DFT results

With HSE06+D3, we obtain for orthorhombic Sb2Se3 (Pnma) ((010) in-plane biaxial strain of -1%) (remark: doubtful) a strain energy E_s of 0.759 meV per atom. With DFT-LDA, we obtain for SnPbGe2Si8 (P1) ((010) in-plane biaxial strain of +1.2%) a strain energy E_s of 3.339 meV per atom and a mean biaxial stress (tension positive) of 1.991 GPa. Calculations on Hf2GeS4Se2 (Cm) (uniaxial [010] strain of -0.5%) with DFT-LDA yield a strain energy E_s of 0.244 meV per atom and a σ_uniaxial (tensile > 0) of -0.617 GPa. With PET-OMat-S+D3(BJ) (machine-learned potential), we obtain for fluorite CeO2 (uniaxial [001] strain of -1.5%) a strain energy E_s of 2.833 meV per atom and a σ_uniaxial (tensile > 0) of -4.526 GPa.